Simulation summary

Calculations on InPPd5 (112) (P4/mmm, #123) (2 Pd termination above PdInP) with DFT-r2SCAN yield a work function of 4.74 eV.

With r2SCAN with HSE06 band edges, we obtain for the tellurium self-interstitial (Te_i) in BaO9Te4 (C2/c, #15) (remark: further charges may be stable) a transition level above valence band (0/-2) of 2.78 eV, a transition level below conduction band (0/-2) of 1.52 eV, a transition level above valence band (-2/-4) of 3.56 eV and a transition level below conduction band (-2/-4) of 0.74 eV.